{"compound": "CsHgBrI2", "space_group": "P21/m", "system": "(100) surface, 7.8 Å film", "method": "HSE06 hybrid DFT", "surface energy γ [J m⁻²]": 0.04}
{"compound": "lithium hexahydridoplatinate(IV)", "space_group": "Fm-3m", "system": "(111) facet, 15.3 Å thick film", "method": "optB88-vdW", "CBM depth below vacuum [eV]": 3.18}
{"compound": "Sc2Sb", "space_group": "P4/nmm", "system": "(101) facet, 3.7 Å thick film", "method": "DFT (PBEsol)", "theoretical energy gap [eV]": 0.00}
{"compound": "MnRu2As", "space_group": "P4/mmm", "system": "neutral point defect H_{i}, 32-atom host supercell, chemical potentials taken from the elemental phases", "method": "BEEF-vdW", "remark": "doubtful: it includes the strain energy of another functional's geometry", "formation enthalpy [eV]": 0.94}